| crystal | system | functional | ionisation energy [eV] |
|---|---|---|---|
| Rb3HCl2 | thin film exposing the (11-20) face, slab thickness ca. 9 Å, Miller indices {110} in the underlying cubic lattice, K substitution at the outermost Rb positions | r2SCAN | 4.01 |